Within DD-RSH-CAM, vanadium (V, which isn't a vacancy) on Bi's site in rhombohedral Bi2Se3 (R-3m) is found to have a d_min(V–Se), q = 0 of 2.62 angstrom, an off-center displacement of V (charge state 0) of 0.29 angstrom, a d_min(V–Se), q = -1 of 2.71 angstrom and an off-center displacement of V (charge state -1) of 0.24 angstrom.